DFT results

gallium nitride, In-for-Ga substitution next to a Zn-for-Ga substitution, M_tot = 1 μ_B at q = 0, M_tot = 0 μ_B at q = -1
functional: DD-r2SCAN
remark: from an extrapolated curve; such barriers missed their lab check, and real ones can be far lower
classical thermal barrier for hole capture from the 1D configuration-coordinate model, starting charge state -1: 0.08 eV
Marcus barrier for valence-band hole capture by the -1 charge state: 0.01 eV

α-quartz silica [P3221, #154], Mg-for-Si substitution next to an O monovacancy, total magnetic moment 0 μB for q = 0 and 1 μB for q = -1, metastable configuration at q = -1
functional: HISS
remark: one vibration describes it poorly; from an extrapolated curve; such barriers missed their lab check, and real ones can be far lower
classical barrier to electron trapping by the defect in charge state 0, from configuration-coordinate curves: 0.25 eV
Marcus barrier for conduction-band electron capture by the 0 charge state: 0.06 eV

monoclinic hafnia, Y-for-Hf substitution next to an O monovacancy, 3-coordinate O site, mean O–Hf bond length 2.08 Å, spin-only moments 0 μB (charge +1) and 1 μB (charge 0), charge 0 in a higher-lying local minimum
functional: HISS
remark: such barriers missed their lab check, and real ones can be far lower
classical barrier to electron trapping by the defect in charge state +1, from configuration-coordinate curves: 0.08 eV
Marcus barrier for conduction-band electron capture by the +1 charge state: 0.07 eV

β-silicon nitride, B-for-Si substitution next to a C-for-N substitution, N site, CN = 3 (Si), d_avg = 1.73 Å, M = 1 μB (q = +1), 0 μB (q = 0)
functional: HSE06
remark: from an extrapolated curve; such barriers missed their lab check, and real ones can be far lower
classical thermal barrier for hole capture from the 1D configuration-coordinate model, starting charge state 0: 0.13 eV
Marcus barrier for valence-band hole capture by the 0 charge state: 0.04 eV

ordered Hf0.5Zr0.5O2 [Pc, #7], Rh-for-Hf substitution, total magnetic moment 0 μB for q = -3 and 1 μB for q = -4, metastable configuration at q = -3
functional: HSE06
remark: it has rearranged away from the named sites; one charge is never the lowest (negative U); such barriers missed their lab check, and real ones can be far lower
classical barrier to electron trapping by the defect in charge state -3, from configuration-coordinate curves: 0.07 eV
Marcus barrier for conduction-band electron capture by the -3 charge state: 0.06 eV

4H-silicon carbide [P63mc, #186], Mg-for-Si substitution next to antisite Si on the C sublattice, on the quasi-cubic site of C and the quasi-cubic site of Si, net spin 1 μB at charge -1 and 0 μB at charge -2
functional: DD-r2SCAN
remark: the pair isn't bound at some charges; such barriers missed their lab check, and real ones can be far lower
classical barrier to electron trapping by the defect in charge state -1, from configuration-coordinate curves: 0.28 eV
Marcus barrier for conduction-band electron capture by the -1 charge state: 0.27 eV

β-Ga2O3 [C2/m], Sr on Ga's site, on the Ga site with 6 O neighbours at a mean 2.00 Å, net spin 1 μB at charge 0 and 0 μB at charge -1
functional: HSE06
remark: the same atoms are lower as another defect; the carrier changes its orbital on the way; such barriers missed their lab check, and real ones can be far lower
classical barrier to electron trapping by the defect in charge state 0, from configuration-coordinate curves: 0.46 eV
Marcus barrier for conduction-band electron capture by the 0 charge state: 0.99 eV

alpha-Al2O3 [R-3c], Hf on Al's site next to interstitial H, net spin 1 μB at charge -1 and 0 μB at charge -2, in a metastable form at charge -1
functional: HISS
remark: one vibration describes it poorly; such barriers missed their lab check, and real ones can be far lower
classical barrier to electron trapping by the defect in charge state -1, from configuration-coordinate curves: 0.07 eV
Marcus barrier for conduction-band electron capture by the -1 charge state: 0.01 eV

monoclinic zirconium dioxide, Au-for-Zr substitution, total magnetic moment 1 μB for q = +2 and 0 μB for q = +1, metastable configuration at q = +1
functional: HISS
remark: the host also self-traps holes; such barriers missed their lab check, and real ones can be far lower
classical thermal barrier for hole capture from the 1D configuration-coordinate model, starting charge state +1: 0.04 eV
Marcus barrier for valence-band hole capture by the +1 charge state: 0.04 eV

aluminum nitride, Al self-interstitial, total magnetic moment 0 μB for q = +3 and 1 μB for q = +2, metastable configuration at q = +2
functional: HSE06
remark: one charge is never the lowest (negative U); one vibration describes it poorly; from an extrapolated curve; such barriers missed their lab check, and real ones can be far lower
classical barrier to electron trapping by the defect in charge state +3, from configuration-coordinate curves: 0.07 eV
Marcus barrier for conduction-band electron capture by the +3 charge state: 0.01 eV
Marcus barrier for valence-band hole capture by the +2 charge state: 0.81 eV

wurtzite ZnO [P63mc], As on Zn's site, net spin 0 μB at charge +3 and 1 μB at charge +2
functional: r2SCAN
remark: one charge is never the lowest (negative U); from an extrapolated curve; such barriers missed their lab check, and real ones can be far lower
classical barrier to electron trapping by the defect in charge state +3, from configuration-coordinate curves: 0.11 eV
Marcus barrier for conduction-band electron capture by the +3 charge state: 0.15 eV
Marcus barrier for valence-band hole capture by the +2 charge state: 0.00 eV

IGZO [P2/m, #10], Mg-for-Zn substitution next to an In monovacancy, with an ordered cation distribution, In sublattice site surrounded by 6 O at 2.19 Å on average, net spin moment 1 μB when the charge is -2 and 0 μB when it is -3
functional: HISS
remark: the same atoms are lower as another defect; the pair isn't bound at some charges; from an extrapolated curve; such barriers missed their lab check, and real ones can be far lower
classical thermal barrier for hole capture from the 1D configuration-coordinate model, starting charge state -3: 0.14 eV

cubic indium(III) oxide, Ga-for-In substitution next to an In monovacancy, at In sites with 6 O neighbors (average 2.19 Å) and 6 O neighbors (average 2.19 Å), spin moment 2 μB in the +1 charge state and 1 μB in the 0 charge state
functional: HSE06
remark: the same atoms are lower as another defect; the carrier changes its orbital on the way; such barriers missed their lab check, and real ones can be far lower
classical barrier to electron trapping by the defect in charge state +1, from configuration-coordinate curves: 0.10 eV
Marcus barrier for conduction-band electron capture by the +1 charge state: 0.17 eV

silicon, substitutional Au next to a Li interstitial, M_tot = 3 μ_B at q = +1, M_tot = 2 μ_B at q = 0
functional: r2SCAN
remark: the spin is unsure; a lower electronic state was found; from an extrapolated curve; such barriers missed their lab check, and real ones can be far lower
classical barrier to electron trapping by the defect in charge state +1, from configuration-coordinate curves: 1.32 eV
classical thermal barrier for hole capture from the 1D configuration-coordinate model, starting charge state 0: 0.00 eV